- Sr2GeF8 [C2/m]: r2SCAN linear pressure coefficient of Eg 44.2 meV/GPa, calculated change in band gap per unit volumetric strain -2.73 eV, calculated logarithmic volume derivative of the minimum direct bandgap -2.73 eV, B 61.9 GPa
- rhombohedral Ba1 Cu4 P2 [R-3m]: r2SCAN (remark: metallic, and in good metals electrons carry most of the heat) B/G ratio 3.55, longitudinal sound velocity 4.46 km/s, shear wave velocity 2.02 km/s, Debye velocity 2.28 km/s, θD 266 K, minimum lattice thermal conductivity κ_min 0.73 W/(m K)
- monoclinic C₁₂H₁₆O₃S [P2₁]: r²SCAN+rVV10 calculated direct gap Eg^dir 3.94 eV
- cubic Au1 S8 Zr4 [F-43m]: r2SCAN orbital-resolved DOS at EF for Au 5d (eV⁻¹ per Au atom) 0.038, orbital-resolved DOS at EF for Zr 4d (eV⁻¹ per Zr atom) 0.77, orbital-resolved DOS at EF for S 3p (eV⁻¹ per S atom) 0.070